Simulation summary

Q: What does DD-PBE0 on HSE06 geometries give for a substitutional beryllium impurity at the gallium site next to a vacant nitrogen site in GaN (gallium mononitride) (q = +1, S = 1/2, approximately C_3v symmetry) (remark: this charge is never the stable one)?
A: The net unpaired spin on all beryllium atoms combined is 0.03 electrons, the net unpaired spin on all gallium atoms combined is 0.63 electrons and the net unpaired spin on all nitrogen atoms combined is 0.34 electrons.

Q: What does HSE06 hybrid DFT give for Be on C's site next to N on C's site in C (space group Fd-3m) (charge +1, spin 1, about C3v symmetry)?
A: The net unpaired spin on all beryllium atoms combined is 0.22 electrons, the net unpaired spin on all carbon atoms combined is 1.77 electrons and the net unpaired spin on all nitrogen atoms combined is 0.01 electrons.